Computed values

Crystal, Space group, Case, Method, Remark, Result
cubic Sc2O3, -, "substitutional N on the O site next to substitutional Zr on the Sc site, charge-state-specific ground-state geometry", DFT (r2SCAN), not checked against measurements, "P_min (q = 0), lowest principal value of the elastic dipole tensor P_ij (P > 0 for expansion) 3.4 eV; median of the three elastic dipole tensor eigenvalues for the defect with charge 0 (positive when the crystal tends to expand) 4.1 eV; largest eigenvalue of the defect force-dipole tensor at charge 0 (positive when the defect expands the lattice) 5.4 eV"
hydroxylated m-HfO2(-111) slab with 2.3 singly coordinated and 2.3 bridge-bonded OH groups per nm² of surface, -, "Ti atom (bonded to 4 I, and to O of the surface) of intact adsorbed TiI4, surface coverage 0.76 nm⁻²", r2SCAN on r2SCAN+rVV10 geometries, a bond of the surface opens, Bader charge on Ti in the ground state 1.86 e
the aqueous cleavage of the Si-Sb bond of SiH2(OH)-SbH2 (a cluster model of antimony-doped silicon) by water (helped by NH3), -, "3 further explicit waters, etchant at 1 mol/L, an alternative to the lowest path found, direct path with no adduct", r2SCAN-D4/SMD//B3LYP-D4, this method missed its lab check, Gibbs energy of activation at 25 °C taken as the largest increase from the reactants or any preceding minimum 57.5 kJ mol⁻¹
amorphous ternary oxide containing indium and gallium in a mole ratio of 1 to 1, -, "O atom (bonded to 3 Ga; 3.19 Å from the defect) at interstitial H (charge +1; as a hydroxyl; nearest metals Ga at 2.4 Å, Ga at 2.5 Å, Ga at 2.5 Å, Ga at 2.6 Å and In at 3.2 Å)", HSE06 on r2SCAN geometries, such values missed their lab check; a learned potential made the glass, C_Q(¹⁷O) 5.12 MHz
MgO, Fm-3m, "interstitial Fe, charge +3, 5 unpaired electrons", PBEsol (partly with r2SCAN force constants) + T-matrix, not checked against measurements; the defect's scattering is probably a little low; a charged defect's resonance can depend on the cell's size; leaves out scattering by the defect's spin or reorientation, "ν_res, lowest resonant scattering frequency of phonons, sharp or broad, from phase shifts 2.8 THz"
gas-phase conversion of CoCl2 to Co(OOH)Cl via protonolysis by H2O2 with release of HCl, -, -, ωB97M-V//ωB97X-D3(BJ), this method missed its lab check on transition metals' reaction enthalpies, heat of reaction ΔH at 298 K 49.7 kJ mol⁻¹; reaction free energy ΔG at 100 °C and 1 bar 47.0 kJ mol⁻¹; reaction free energy ΔG at 200 °C and 1 bar 46.1 kJ mol⁻¹; reaction free energy ΔG at 300 °C and 1 bar 45.0 kJ mol⁻¹; reaction free energy ΔG at 400 °C and 1 bar 43.8 kJ mol⁻¹
galena (PbS), Fm-3m, "As on Pb's site, in the growth that favours it most, with chemical potentials relative to the elements of 0 eV for As and -1 eV for Pb", r2SCAN+rVV10 with HSE06 band edges, not checked against measurements, formation energy at the VBM for charge state +1 0.27 eV; formation energy at the VBM for charge state -1 2.23 eV; defect formation energy at mid-gap 0.68 eV
uncovered GaP (110) crystal face, -, "etch step *Ga + *PH2 + HF(g) → *Ga-F + PH3(g) (HF turning PH2 into PH3; once the site has reacted with 2 HF), 1.25 nm² supercell", RPBE//r2SCAN+rVV10, not checked against measurements; a better way to the gas may need less; includes a rearrangement after desorption, desorption energy of the gas-phase product 0.29 eV
hydroxylated hexagonal La2O3(0001) surface with 10.0 OH/nm², -, "band of the bend of OH bonded to three La (mixed with the bend of OH bonded to Hf and two La; the 2nd highest in wavenumber of 4 such; 2 modes per cell) at the reacting site before the step O-H* + O-HfCl3* → (O)2HfCl2* + HCl (earlier: HfCl4 binds at O-H and loses Cl as HCl), 1.2 nm² supercell", r2SCAN+rVV10, such values missed their lab check in r2SCAN+rVV10; one of several forms of this termination, intensity-weighted harmonic frequency ΣI_iω_i/ΣI_i 619 cm-1; vibrational wavenumber in the harmonic approximation with hydrogen exchanged for deuterium 456 cm-1
wet chemical oxidation of the Cd-Te bond in CdTe (cluster model Cd(OH)(H2O)2-TeH) by aqueous H2O2, -, "with 3 extra water molecules treated explicitly, 1 mol L⁻¹ etchant, oxidation via a multistep mechanism", B3LYP-D4/C-PCM, "this method missed its lab check; B3LYP-D4 and ωB97M-V disagree, so the saddle may be misplaced; the metal has fewer neighbors than in many solids, so may react far more easily than its film; the metal may hold too few waters; ωB97M-V's barriers on metals are below measured ones", ΔG at 25 °C from the lower to the upper of the two points defining the ωB97M-V barrier 70.4 kJ mol⁻¹
atomic N on the ferromagnetic Ni(111) surface, -, "2.1 N/nm², most stable site", r2SCAN+rVV10 on rescaled rev-vdW-DF2 geometries, the same calculation in rev-vdW-DF2 missed its lab check on pure metals, energy change on dissociating gaseous NH3 into one N adatom and 3/2 H2(g) (negative if energy is released) 0.80 eV
H/GaN(0001), -, "reaction N2H4(g) + H* → N2H3* + H2(g) (exchange with a surface group; the molecule's H atom bonds to the surface group's H atom, and the rest of the molecule stays on the surface) at a surface Ga atom, H on 3 of every 4 surface atoms, 1.05 nm² slab cell", transition-state theory on RPBE//r2SCAN+rVV10, not checked against measurements, "decadic logarithm of the rate per available site in 1/s, from the gas phase over the barrier, at 1 Torr and 700 °C -0.4; decadic logarithm of the rate per available site in 1/s, from the gas phase over the barrier, at 1 Torr and 900 °C -0.1; decadic logarithm of the rate per available site in 1/s, from the gas phase over the barrier, at 1 Torr and 1100 °C 0.2; log10 k (s⁻¹) for barrier crossing starting from an intermediate, 700 °C 6.3; log10 k (s⁻¹) for barrier crossing starting from an intermediate, 900 °C 7.5; log10 k (s⁻¹) for barrier crossing starting from an intermediate, 1100 °C 8.4"
amorphous ternary oxide containing indium and zinc in a mole ratio of 1 to 5, -, "O atom (bonded to 1 In and 3 Zn at 1.94 to 2.11 Å), quenched, defect-free, sample ID 3", HSE06 on r2SCAN geometries, "such values missed their lab check; a learned potential made the glass; the sign means little, as η is near 1", C_Q(¹⁷O) -2.34 MHz
"Ru(0001), with a quarter layer of O in hcp hollows (2×2)", -, "band of the bend of CH bonded to two C and Ru (mixed with the C-C stretch of CH bonded to two C and Ru; the highest in wavenumber of 5 such; 3 modes per cell) at the reacting site after the step RuCp2 → C10H9Ru* + H* (RuCp2 dissociates at a C-H bond of a ring), 1.0 nm² cell", r2SCAN+rVV10, such values missed their lab check in r2SCAN+rVV10; the product may have lower forms, lower end of the band's harmonic frequency range 1409 cm-1; ω_harm (highest mode of the band) 1435 cm-1
rhombohedral GaInZnO4, #160, "substitutional As on the Zn site, ordered structure, charge state +3, phonon-carrier scattering neglected, directionally averaged", HSE06 (partly with r2SCAN force constants) + T-matrix and Boltzmann transport, "the same calculation in r2SCAN missed its lab check on dopants that give free carriers; the defect's scattering is probably a little low; the real, disordered material conducts heat much less well", "threshold defect concentration (50% decrease in lattice thermal conductivity κ_lat, 300 K) 3.7e+20 cm⁻³"
sinoite (Si2N2O), -, "substitutional Mn on the Si site, total magnetic moment 3 μB for q = 0 and 4 μB for q = -1", hybrid DFT (HSE06), "from an extrapolated curve; such barriers missed their lab check, and real ones can be far lower", classical hole capture barrier at charge -1 from the configuration coordinate diagram 0.48 eV
Si3N4 on the polar planes of GaN, -, Si atom (bonded to 3 N at 1.73 to 1.77 Å and 1 Si at 2.63 Å; 1.3 Å from the defect's centre; 3.3 Å into the amorphous Si3N4 from the interface at the N face (000-1) of GaN) at an N vacancy (charge -1; 4.0 Å into the amorphous Si3N4 from the interface at the N face (000-1) of GaN) in a stack, HSE06 ΔSCF, atoms' shifts narrowly missed their lab check; one small model of the interface; a bond of the stack has broken; the frozen core made Si's shifts 12% too large in test molecules, Si 2p XPS peak shift toward higher binding energy from the average position inside the amorphous Si3N4 before the defect is introduced -1.63 eV
distorted form of the adsorbate-free c-TaN(100) surface, -, "Si atom (bonded to H and 3 N, and to N of the surface) of intact adsorbed SiH(NMe2)3, surface coverage 0.65 nm⁻²", r2SCAN ΔSCF on r2SCAN+rVV10 geometries, "not checked against measurements; the thin slab distorts; the surface is metastable, as it has a lower form; the slab is probably too thin, so it may be 0.4 eV off", "core-level Si 2p3/2 binding-energy shift (relative to Si bonded to H and 3 N in gaseous SiH(NMe2)3, after adding the adsorbate-free surface's work function) -0.93 eV; initial-state part of the Si 2p3/2 shift (relative to Si bonded to H and 3 N in gaseous SiH(NMe2)3, after adding the adsorbate-free surface's work function) 1.83 eV; final-state (screening) part of the Si 2p3/2 shift (relative to Si bonded to H and 3 N in gaseous SiH(NMe2)3, after adding the adsorbate-free surface's work function) -2.76 eV"
interstitial F in amorphous In-Ga-Zn oxide (In:Ga:Zn = 3:1:1), -, "at a site where it rests at charge -1 as a fluoride ion, with F bonded to In at 2.20 Å, In at 2.25 Å, Zn at 2.26 Å, Fermi level at the conduction band minimum, against ½F2", DFT (r2SCAN), a learned potential made the glass; not checked against measurements; one site in one model, "defect formation energy, q = -1 -2.74 eV"
formation of CHCHCHCC* and CH* from CHCHCHCCCH* on (10-11)-oriented hexagonal MoSi2 with a terminating Si layer, -, -, harmonic transition-state theory on optB88-vdW//rev-vdW-DF2, the same calculation in rev-vdW-DF2 missed its lab check on barriers, decadic logarithm of the forward rate coefficient in s⁻¹ at 200 °C -2.6; decadic logarithm of the forward rate coefficient in s⁻¹ at 300 °C 0.2; decadic logarithm of the forward rate coefficient in s⁻¹ at 400 °C 2.2
monoclinic Ga2O3, -, "substitutional Be on the Ga site next to a vacancy on the O sublattice, charge -1, at a 6-fold site of Ga and a 3-fold site of O, C1 but nearly Cs symmetry, local vibrational mode: the highest of 2", DFT (r2SCAN), -, fractional contribution of the defect's beryllium atom to the kinetic energy of the mode 0.67; kinetic energy distribution (KED) fraction for the more strongly contributing of 2 O atoms located 1.57 Å from the defect Be 0.14; mode kinetic energy fraction on O at 1.57 Å from the defect Be atom (lower value of 2 such neighbors) 0.13
HfZrO4, Pc, "Al on Hf's site next to La on Zr's site, polar orthorhombic phase, Hf and Zr in alternate (001) planes, charge -2", DFT (r2SCAN), such values missed their lab check, initial-state ΔBE(O 1s) vs. defect-free crystal (single atom at r = 4.3 Å from defect center) -0.48 eV
bare anatase TiO2(101), -, "ordered monolayer of the phosphonic acid C11H26NO3P (R-PO(OH)2 → RPO3H* + H*, R = 11-aminoundecyl, H* on a surface anion), 3.45 molecules per nm², 2 per cell", r2SCAN+rVV10 on rev-vdW-DF2 geometries, not checked against measurements, SAM formation energy per molecule vs the unfunctionalized surface and gas-phase precursor (negative if exothermic) -3.28 eV
acac(ads) + H2O(ads) → Hacac(ads) + OH(ads) on Rh(100), -, "Hacac: acetylacetone (enol), acac: acetylacetonate", harmonic transition-state theory on RPBE//rev-vdW-DF2, -, "log10 k_fwd (s⁻¹ per site, unit coverages) at 200 °C 6.2; log10 k_fwd (s⁻¹ per site, unit coverages) at 300 °C 6.9; log10 k_fwd (s⁻¹ per site, unit coverages) at 400 °C 7.4; log₁₀(k_−1/s⁻¹), reverse step, per site with θ = 1 for each reacting adsorbate, T = 300 °C 8.0"